Calculated properties

According to r2SCAN, GaBr2O4(ClO2) in P1 has a density of 3.29 g cm⁻³, a signed distance to the hull of all other phases (positive above) of 347 meV per atom and a cohesion energy of 2.59 eV/atom. At the r²SCAN+rVV10 level, Ga4SnTeSe3 in Pnma shows a density of 5.33 g cm⁻³, a signed distance to the hull of all other phases (positive above) of 29 meV per atom and a cohesion energy of 3.43 eV/atom. According to r2SCAN, Ti3Ag3O in P4/mmm has a density of 7.60 g cm⁻³, a cohesion energy of 4.46 eV/atom and a density of states at the Fermi level of 0.371 per eV per atom. According to r2SCAN, BeCO3 in Ama2 has a density of 2.22 g cm⁻³, a signed distance to the hull of all other phases (positive above) of 14 meV per atom and a cohesion energy of 6.03 eV/atom. According to r2SCAN, Th2Si in I4/m has a density of 9.99 g cm⁻³, a signed distance to the hull of all other phases (positive above) of 13 meV per atom, a cohesion energy of 6.07 eV/atom and a density of states at the Fermi level of 0.63 per eV per atom. According to r2SCAN, NaLi2H3 in Immm has a density of 1.10 g cm⁻³ and a cohesion energy of 2.24 eV/atom. According to PBEsol, PtCu4Zn2 in Immm has a density of 11.06 g cm⁻³ and a density of states at the Fermi level of 0.28 per eV per atom. According to r²SCAN+rVV10, ScInOBr2 in Cmcm has a density of 4.42 g cm⁻³, a signed distance to the hull of all other phases (positive above) of 114 meV per atom and a cohesion energy of 4.56 eV/atom. According to r²SCAN+rVV10, Ba(NO2)I in Pnma has a density of 4.48 g cm⁻³, a signed distance to the hull of all other phases (positive above) of 190 meV per atom and a cohesion energy of 4.23 eV/atom. At the r2SCAN level, TcIr3PtBe3 in Amm2 shows a density of 15.38 g cm⁻³, a signed distance to the hull of all other phases (positive above) of 193 meV per atom, a cohesion energy of 5.99 eV/atom and a density of states at the Fermi level of 0.24 per eV per atom. At the r2SCAN level, Be2SiS4 in I-4 shows a density of 2.44 g cm⁻³, a signed distance to the hull of all other phases (positive above) of 56 meV per atom and a cohesion energy of 4.41 eV/atom. According to r2SCAN, Be3SiAs2Se2 in P-4m2 has a density of 4.16 g cm⁻³ and a cohesion energy of 3.96 eV/atom. At the r2SCAN level, KCrSbO6 in P2/c shows a density of 3.58 g cm⁻³, a signed distance to the hull of all other phases (positive above) of 36 meV per atom and a cohesion energy of 4.43 eV/atom. At the r2SCAN level, SrAl2P2 in P63/mmc shows a density of 2.96 g cm⁻³, a signed distance to the hull of all other phases (positive above) of 52 meV per atom and a cohesion energy of 4.01 eV/atom. According to r2SCAN, ZnH2C4O6 in C2 has a density of 2.42 g cm⁻³, a signed distance to the hull of all other phases (positive above) of 134 meV per atom and a cohesion energy of 5.15 eV/atom. According to r²SCAN+rVV10, RuRhSb2 in Pmn21 has a density of 10.16 g cm⁻³, a signed distance to the hull of all other phases (positive above) of -14 meV per atom, a cohesion energy of 4.92 eV/atom and a density of states at the Fermi level of 0.20 per eV per atom. According to r2SCAN, ScTa2C2 in R-3m has a density of 10.70 g cm⁻³, a cohesion energy of 7.78 eV/atom and a density of states at the Fermi level of 0.328 per eV per atom. At the r²SCAN+rVV10 level, Cu2Ga2Se3S in C2 shows a density of 5.37 g cm⁻³, a signed distance to the hull of all other phases (positive above) of 4 meV per atom and a cohesion energy of 3.78 eV/atom. According to r2SCAN, MoSi2-type Zr2Pd in I4/mmm has a density of 7.99 g cm⁻³, a signed distance to the hull of all other phases (positive above) of -35 meV per atom, a cohesion energy of 5.65 eV/atom and a density of states at the Fermi level of 0.61 per eV per atom. Experiment gives Zr2Pd (amorphous) a density of 7.84 g/cm³ (melt-spun metallic glass, nominal composition). At the r2SCAN level, NaAuS2 in P4/mbm shows a density of 5.45 g cm⁻³, a signed distance to the hull of all other phases (positive above) of 53 meV per atom and a cohesion energy of 3.18 eV/atom. According to HSE06, LaPS in Pnma has a density of 4.96 g cm⁻³. According to r²SCAN+D4, LuCuS2 in Pnma has a density of 6.45 g cm⁻³ and a signed distance to the hull of all other phases (positive above) of -14 meV per atom. At the r²SCAN+D3 level, Mg2OsH6 in Fm-3m shows a density of 5.66 g cm⁻³ and a signed distance to the hull of all other phases (positive above) of -133 meV per atom. According to rev-vdW-DF2, O3-NaScO2 in R-3m has a density of 3.54 g cm⁻³.